When amorphous Co74Mo13Sc13 is calculated with r2SCAN (remark: a learned potential made the glass), the density is 7.989 g/cm³, the mean coordination is 12.6, the mean bond length is 2.640 Å and the formation energy is 0.0760 eV/atom. When a-Co87Hf13 is calculated with r2SCAN (remark: a learned potential made the glass), the density is 10.18 g/cm³, the mean bond length is 2.592 Å and the formation energy is -0.0115 eV/atom.